With harmonic transition-state theory on r2SCAN+rVV10//rev-vdW-DF2, we obtain for the reaction Zn(C2H5)(acac)* → Zn(acac)* + C2H5* on Mo(110) (acac: acetylacetonate) (remark: the same calculation in rev-vdW-DF2 missed its lab check on barriers; a reactant or product has no intact minimum) a log10 k_fwd (s⁻¹) at 200 °C of 7.6, a log10 k_fwd (s⁻¹) at 300 °C of 8.3, a log10 k_fwd (s⁻¹) at 400 °C of 8.7 and a common logarithm of the reaction probability per molecule striking the surface from the gas at 300 °C of 0.0.
Calculations on transfer of OH from adsorbed Ru(OH) to the Ru(10-15) surface, leaving a Ru adatom with harmonic transition-state theory on optB88-vdW//rev-vdW-DF2 (remark: the same calculation in rev-vdW-DF2 missed its lab check on barriers) yield a log10 k_fwd (s⁻¹) at 200 °C of 7.9, a log10 k_fwd (s⁻¹) at 300 °C of 8.8, a log10 k_fwd (s⁻¹) at 400 °C of 9.5 and a log10 of the reverse rate coefficient in s⁻¹ per surface site at 300 °C, for unit coverages of the reacting species of 7.7.
Calculations on decomposition of adsorbed Al(CH3)2F to adsorbed Al(CH3)F and adsorbed CH3 on the Rh(111) surface with harmonic transition-state theory on r2SCAN+rVV10//rev-vdW-DF2 (remark: the same calculation in rev-vdW-DF2 missed its lab check on barriers; the slab's lower magnetic state isn't used) yield a log10 k_fwd (s⁻¹) at 200 °C of 12.1, a log10 k_fwd (s⁻¹) at 300 °C of 12.2, a log10 k_fwd (s⁻¹) at 400 °C of 12.2, a log10 of the reverse rate coefficient in s⁻¹ per surface site at 300 °C, for unit coverages of the reacting species of 10.4 and a common logarithm of the reaction probability per molecule striking the surface from the gas at 300 °C of 0.0.